Formula  Space group  Method  Theoretical least direct gap [eV]
Ba2CmSbO6  No. 148  r2SCAN  3.39